Calculated properties

compound & space group & system & functional & remark & result \\
\hline
Zn$_{3}$(AsO$_{4}$)$_{2}$ & P2$_{1}$/c, no. 14 & conduction-band electrons & HSE06+SOC & - & Seebeck coefficient at 600 K (doping 1e+18 per cm³) -454 μV/K; Seebeck coefficient at 600 K (doping 1e+19 per cm³) -260 μV/K; Seebeck coefficient at 600 K (doping 1e+20 per cm³) -97 μV/K \\
NiPt$_{2}$Se$_{6}$ & C2/m, no. 12 & p-type transport & r2SCAN+SOC & The undoped crystal's own electrons and holes change the coefficient by 10 μV/K or more up to 10²⁰ per cm³ at 300 K, up to 10²⁰ at 600 K and up to 10²¹ at 900 K, and the second set's often at heavier doping and lower temperature too. Those values, of which some even have their sign reversed, hang on the overlap, and on giving electrons and holes the same relaxation time. r2SCAN can close a real gap. HSE06 gives these bands a gap of 0.11 eV & Seebeck coefficient at 600 K (doping 1e+18 per cm³) -72 μV/K; Seebeck coefficient at 600 K (doping 1e+19 per cm³) -70 μV/K; Seebeck coefficient at 600 K (doping 1e+20 per cm³) -51 μV/K; Seebeck coefficient at 600 K (doping 1e+21 per cm³) 50 μV/K \\
Ga$_{2}$Te$_{2}$S & Imm2, no. 44 & p-type transport & HSE06+SOC & - & Seebeck coefficient at 600 K (doping 1e+18 per cm³) 593 μV/K; Seebeck coefficient at 600 K (doping 1e+19 per cm³) 398 μV/K; Seebeck coefficient at 600 K (doping 1e+20 per cm³) 226 μV/K; Seebeck coefficient at 600 K (doping 1e+21 per cm³) 101 μV/K \\
Zn$_{6}$VO$_{4}$(PO$_{4}$)$_{3}$ & P1, no. 1 & p-type transport & r2SCAN+SOC & The holes are so heavy that they may hop rather than move in bands, which the calculation assumes & Seebeck coefficient at 600 K (doping 1e+18 per cm³) 782 μV/K; Seebeck coefficient at 600 K (doping 1e+19 per cm³) 584 μV/K; Seebeck coefficient at 600 K (doping 1e+20 per cm³) 386 μV/K; Seebeck coefficient at 600 K (doping 1e+21 per cm³) 190 μV/K \\
CdSiP$_{2}$ & I$\bar{4}$2d, no. 122 & conduction-band electrons & HSE06+SOC & - & Seebeck coefficient at 600 K (doping 1e+18 per cm³) -462 μV/K; Seebeck coefficient at 600 K (doping 1e+19 per cm³) -270 μV/K; Seebeck coefficient at 600 K (doping 1e+20 per cm³) -128 μV/K \\
HfGeTe$_{4}$ & Cmc2$_{1}$, no. 36 & p-type transport & r2SCAN+SOC & The undoped crystal's own electrons and holes change the coefficient by 10 μV/K or more up to 10¹⁸ per cm³ at 600 K and up to 10¹⁹ at 900 K, and the second set's often at heavier doping and lower temperature too. Those values hang on the gap, and on giving electrons and holes the same relaxation time. r2SCAN usually makes a gap too narrow. HSE06 gives these bands a gap of 0.64 eV & Seebeck coefficient at 600 K (doping 1e+18 per cm³) 211 μV/K; Seebeck coefficient at 600 K (doping 1e+19 per cm³) 290 μV/K; Seebeck coefficient at 600 K (doping 1e+20 per cm³) 145 μV/K; Seebeck coefficient at 600 K (doping 1e+21 per cm³) 61 μV/K \\
Sn2P2S6 & Pc & holes & r2SCAN+SOC & - & Seebeck coefficient at 600 K (doping 1e+18 per cm³) 719 μV/K; Seebeck coefficient at 600 K (doping 1e+19 per cm³) 521 μV/K; Seebeck coefficient at 600 K (doping 1e+20 per cm³) 324 μV/K; Seebeck coefficient at 600 K (doping 1e+21 per cm³) 133 μV/K \\
SrGa$_{2}$B$_{2}$O$_{7}$ & Cmcm, no. 63 & p-type transport & r2SCAN+SOC & The holes are so heavy that they may hop rather than move in bands, which the calculation assumes & Seebeck coefficient at 600 K (doping 1e+18 per cm³) 826 μV/K; Seebeck coefficient at 600 K (doping 1e+19 per cm³) 628 μV/K; Seebeck coefficient at 600 K (doping 1e+20 per cm³) 429 μV/K; Seebeck coefficient at 600 K (doping 1e+21 per cm³) 232 μV/K \\
Ga2TeSe4 & I4/m & holes & r2SCAN+SOC & - & Seebeck coefficient at 600 K (doping 1e+18 per cm³) 682 μV/K; Seebeck coefficient at 600 K (doping 1e+19 per cm³) 484 μV/K; Seebeck coefficient at 600 K (doping 1e+20 per cm³) 291 μV/K; Seebeck coefficient at 600 K (doping 1e+21 per cm³) 136 μV/K \\
RbLiZn$_{2}$O$_{3}$ & P4$_{2}$/mnm, no. 136 & conduction-band electrons & r2SCAN+SOC & - & Seebeck coefficient at 600 K (doping 1e+18 per cm³) -446 μV/K; Seebeck coefficient at 600 K (doping 1e+19 per cm³) -252 μV/K; Seebeck coefficient at 600 K (doping 1e+20 per cm³) -94 μV/K \\
cotunnite (PbCl$_{2}$) & - & p-type transport & r2SCAN+SOC & - & Seebeck coefficient at 600 K (doping 1e+18 per cm³) 796 μV/K; Seebeck coefficient at 600 K (doping 1e+19 per cm³) 597 μV/K; Seebeck coefficient at 600 K (doping 1e+20 per cm³) 400 μV/K; Seebeck coefficient at 600 K (doping 1e+21 per cm³) 212 μV/K \\
K$_{2}$SrCdSb$_{2}$ & Pmc2$_{1}$, no. 26 & conduction-band electrons & r2SCAN+SOC & The undoped crystal's own electrons and holes change the coefficient by 10 μV/K or more up to 10¹⁸ per cm³ at 900 K, and the second set's often at heavier doping and lower temperature too. Those values hang on the gap, and on giving electrons and holes the same relaxation time. r2SCAN usually makes a gap too narrow. HSE06 gives these bands a gap of 0.73 eV & Seebeck coefficient at 600 K (doping 1e+18 per cm³) -352 μV/K; Seebeck coefficient at 600 K (doping 1e+19 per cm³) -175 μV/K; Seebeck coefficient at 600 K (doping 1e+20 per cm³) -73 μV/K \\
In$_{2}$S$_{3}$ & Cmc2$_{1}$, no. 36 & conduction-band electrons & r2SCAN+SOC & - & Seebeck coefficient at 600 K (doping 1e+18 per cm³) -370 μV/K; Seebeck coefficient at 600 K (doping 1e+19 per cm³) -184 μV/K; Seebeck coefficient at 600 K (doping 1e+20 per cm³) -56 μV/K \\
TlAgV2O6 & C2/c & holes & r2SCAN+SOC & The holes are so heavy that they may hop rather than move in bands, which the calculation assumes & Seebeck coefficient at 600 K (doping 1e+18 per cm³) 836 μV/K; Seebeck coefficient at 600 K (doping 1e+19 per cm³) 638 μV/K; Seebeck coefficient at 600 K (doping 1e+20 per cm³) 439 μV/K; Seebeck coefficient at 600 K (doping 1e+21 per cm³) 238 μV/K \\
Cs$_{2}$Pt$_{3}$Se$_{4}$ & Fmmm, no. 69 & p-type transport & r2SCAN+SOC & - & Seebeck coefficient at 600 K (doping 1e+18 per cm³) 608 μV/K; Seebeck coefficient at 600 K (doping 1e+19 per cm³) 411 μV/K; Seebeck coefficient at 600 K (doping 1e+20 per cm³) 225 μV/K; Seebeck coefficient at 600 K (doping 1e+21 per cm³) 96 μV/K \\
ordered InSe$_{0.5}$S$_{0.5}$ & R3m, no. 160 & p-type transport & r2SCAN+SOC & The undoped crystal's own electrons and holes change the coefficient by 10 μV/K or more up to 10¹⁸ per cm³ at 300 K, up to 10¹⁹ at 600 K and up to 10²⁰ at 900 K, and the second set's often at heavier doping and lower temperature too. Those values, of which some even have their sign reversed, hang on the gap, and on giving electrons and holes the same relaxation time. r2SCAN usually makes a gap too narrow. HSE06 gives these bands a gap of 0.49 eV & Seebeck coefficient at 600 K (doping 1e+18 per cm³) -3 μV/K; Seebeck coefficient at 600 K (doping 1e+19 per cm³) 227 μV/K; Seebeck coefficient at 600 K (doping 1e+20 per cm³) 186 μV/K; Seebeck coefficient at 600 K (doping 1e+21 per cm³) 59 μV/K \\